formula & symmetry & functional & result & measured \\
\hline
yttrium iridium phosphide (YIrP) & P$\bar{6}$m2, no. 187 & GGA-PBE & D$_{calc}$ 9.09 g/cm³; decomposition energy (negative if stable) 52 meV per atom; cohesive energy 6.16 eV per atom; D(E$_{F}$) 0.69 per eV per atom & - \\
ScAlSe3 & R3m & rev-vdW-DF2 & D$_{calc}$ 4.22 g/cm³; decomposition energy (negative if stable) 21 meV per atom & - \\
cesium osmium oxide (Cs$_{2}$OsO$_{4}$) & Pnma, no. 62 & r²SCAN & D$_{calc}$ 5.35 g/cm³; cohesive energy 4.52 eV per atom & - \\
Sr3SnSe4 & R3m & r2SCAN+rVV10 & D$_{calc}$ 4.81 g/cm³; decomposition energy (negative if stable) 4 meV per atom; cohesive energy 4.42 eV per atom & - \\
CsCl-type ScPd & - & r²SCAN & D$_{calc}$ 7.03 g/cm³; decomposition energy (negative if stable) -66 meV per atom; cohesive energy 4.97 eV per atom; D(E$_{F}$) 0.60 per eV per atom & - \\
SrCu$_{2}$GeSe$_{4}$ & Ama2, no. 40 & r2SCAN+rVV10 & D$_{calc}$ 5.43 g/cm³; decomposition energy (negative if stable) 66 meV per atom; cohesive energy 3.89 eV per atom & density 5.279 g/cm³ (orthorhombic, single crystal, from X-ray cell) \\
ScZnAl & Imma & r²SCAN & D$_{calc}$ 4.42 g/cm³; cohesive energy 3.50 eV per atom; D(E$_{F}$) 0.73 per eV per atom & - \\
Y$_{2}$CuAl intermetallic & Fm$\bar{3}$m, no. 225 & r²SCAN & D$_{calc}$ 4.91 g/cm³; decomposition energy (negative if stable) 60 meV per atom; cohesive energy 4.24 eV per atom; D(E$_{F}$) 0.64 per eV per atom & - \\